First-principles data

Formula & Symmetry & System & Functional & Residual resistivity increase per at.% of defects, dilute limit [μΩ cm per at.%] \\
\hline
cubic silver (Ag) & Fm$\bar{3}$m & substitutional Ni dopant (NiAg) & LAK + defect scattering theory & 0.639 \\